Q: What does rev-vdW-DF2 give for the band of the symmetric N-H stretch of weakly hydrogen-bonded NH2 bonded to Si (the lower in wavenumber of 2 such; 4 modes per cell) on (101) surface of α-cristobalite SiO2 with 4.9 NH2 groups per nm² (1.6 nm² cell) (remark: one of several forms of this termination)?
A: The avg. bond length (stretching bonds) is 1.028 Å.

Q: What does r2SCAN+rVV10 give for a surface Cl atom (bonded to Hf of the adsorbate; 2.1 Å above the adsorbate-free surface's top heavy atom) beside reacted HfF4 (turned into ClF4Hf (with Cl from the slab, on Si)) on silicon (100) surface in the 2×1 reconstruction with one chlorine atom bonded to each dimer atom (coverage 0.85 per nm²) (remark: other products may be lower)?
A: The surface–adsorbate Cl–Hf bond length is 2.34 Å.

Task: estimate the r2SCAN + T-matrix and Boltzmann transport result for Hf_In in GaInZnO4 (R3m) (ordered model, charge +1, no free-carrier scattering, 1e20 defects/cm³, 300 K, relaxation-time approximation) (remark: this method missed its lab check on dopants that give free carriers; the defect's scattering is probably a little low; the real, disordered material conducts heat much less well).
Answer: frequency below which phonons contribute 50% of κL 1.7 THz and phonon MFP at 50% thermal conductivity accumulation 160 nm

Task: estimate the PBE0-D3(BJ)//ωB97X-D3(BJ) result for the gas-phase dissociative ionization e⁻ + TiPhCl3 → TiPhCl2⁺ (rearranged) + Cl + 2 e⁻ (remark: not checked against measurements).
Answer: Eth (thermochemical, 0 K) 11.63 eV

Q: What does r2SCAN give for an O atom (bonded to 3 In; 3.89 Å from the defect) at interstitial H (charge +1; as a hydroxyl; nearest metals In at 2.4 Å, In at 2.6 Å, Ga at 2.6 Å, Ga at 2.6 Å and Zn at 2.7 Å) in a-InGaZnO (In:Ga:Zn = 3:2:1) (remark: not checked against measurements; a learned potential made the glass; without the cell's charged background, about 0.2 eV higher per unit of positive charge; with the core hole its sign may differ)?
A: The initial-state contribution to the O 1s binding energy shift from the average over O atoms in the defect-free film is -0.52 eV and the initial-state ΔBE(O 1s) vs. the same atom without the defect is 0.14 eV.

Task: estimate the transition-state theory on rev-vdW-DF2//r2SCAN+rVV10 result for the reaction SiMe3(NMe2) → SiMe3* + NMe2* (with further changes of bonds; SiMe3(NMe2) = (dimethylamino)trimethylsilane) on hydroxylated monoclinic HfO2(-111), with 2.3 terminal OH and 2.3 bridging OH per nm² (1.31 nm² cell, gas at 10 Pa) (remark: this method missed its lab check on sticking probabilities; a lower path may exist; other bonds change too; with estimated vibrations).
Answer: log10 of the net rate per site in s⁻¹ at 150 °C, for this reaction in the absence of competing ones -7.4, log10 of the net rate per site in s⁻¹ at 250 °C, for this reaction in the absence of competing ones -6.6, log10 of the net rate per site in s⁻¹ at 350 °C, for this reaction in the absence of competing ones -6.0 and log10 of the net rate per site in s⁻¹ at 450 °C, for this reaction in the absence of competing ones -5.6

Q: What does r2SCAN + SOC + Boltzmann transport with a constant mean free path give for Ru2CaGe2 (I4/mmm) (r2SCAN structure) (remark: the same calculation in r2SCAN missed its lab check; so anisotropic that a polycrystal's value can lie far from the mean)?
A: The weak-field ordinary Hall coefficient at 295 K with the magnetic field along the a axis is -12.9 ×10⁻¹⁰ m³/C, the low-field ordinary Hall coefficient RH at 295 K for B ∥ c is 1.99 ×10⁻¹⁰ m³/C and the low-field ordinary Hall constant at 295 K, averaged over field directions (positive if hole-like) is -7.93 ×10⁻¹⁰ m³/C.

Task: estimate the rev-vdW-DF2 result for the reaction Ru(PhEt)(chd)* → Ru(cyclo[C(CHCH3)CHCHCHCHCH])(chd)* + H* on Ru(0001) (PhEt: ethylbenzene, chd: 1,3-cyclohexadiene).
Answer: dTS(C-H), breaking bond 1.47 Å, imaginary frequency of the transition state (magnitude, rigid slab) 849 cm-1, net Bader charge of the adsorbate at the transition state -0.19 e and E_ZPE(TS) − E_ZPE(IS) -0.14 eV

Task: estimate the vdW-DF2 result for adsorbed WO2Cl2 on bare Cu(111) (coverage 1.14 per nm², intact) (remark: the same calculation in r2SCAN+rVV10 missed its lab check; at best metastable, as a reacted form is lower in r2SCAN+rVV10).
Answer: electronic adsorption energy ΔE_ads, exothermic negative -0.45 eV

Q: What does RPBE//r2SCAN+rVV10 give for the reaction La* + 3 F* → La vacancy + LaF3(g) at a top La atom (originally bonded to 9 F) on LaF3 (0001) surface (1.33 nm² cell) (remark: not checked against measurements)?
A: The energy change on desorption of the etch product is 3.04 eV.

Q: What does non-spin-polarized r2SCAN+rVV10//rev-vdW-DF2 in VASP give for SiCl2(CH3)2(ads) → SiCl2CH3(ads) + CH3(ads) on W(110) (remark: the same calculation in rev-vdW-DF2 missed its lab check; these minima needn't be the lowest)?
A: The ETS − E_min, with min the local minimum just before the transition state is 0.578 eV and the reverse activation barrier from the local minimum immediately after the transition state is 1.382 eV.

Task: estimate the r2SCAN + SOC result for Ta5Sb4 (I4/m) (r2SCAN structure).
Answer: Fermi velocity averaged over the Fermi surface 3.60 ×10⁵ m/s